MoPt₂Se₄Te₂ in Cm; rev-vdW-DF2; volume: 22.7 Å³/atom
CoCu₅ in C2/m; OFR2; density of states within about 0.2 eV of the Fermi level: 0.499 states/eV per atom; spin polarisation near the Fermi level: -36.38 %; largest spin moment on one atom: 1.522 μB
HgCd4S3Se2 in Imm2; MS-PBEl; theoretical smallest direct gap: 0.810 eV
Sn5Ge3O8 in P4mm, +0.75% biaxial strain in the (001) plane; rev-vdW-DF2; hole mass (harmonic mean over directions): 2.363 m_e; energy relative to the unstrained cell: 0.862 meV/atom; mean in-plane stress, positive in tension: 1.279 GPa